single Zr-for-Ir substitution 2.3 Å under the mixed Al–Ir termination of IrAl(110); rev-vdW-DF2; vertical position of Zr above the clean surface's outermost atoms -1.87 Å; deviation of the zirconium atom from the regular lattice position 0.47 Å; nearest-neighbor Zr–Ir distance 2.61 Å; nearest-neighbor Zr–Al distance 2.79 Å; Bader charge on Zr 1.34 e; maximum relaxation distance of any host atom 0.52 Å
Zr in place of one Si atom 4.5 Å below the Si-terminated CoSi2(111) surface; rev-vdW-DF2; vertical position of Zr above the clean surface's outermost atoms -4.35 Å; deviation of the zirconium atom from the regular lattice position 0.19 Å; nearest-neighbor Zr–Co distance 2.47 Å; nearest-neighbor Zr–Si distance 2.75 Å; Bader charge on Zr 1.37 e; maximum relaxation distance of any host atom 0.47 Å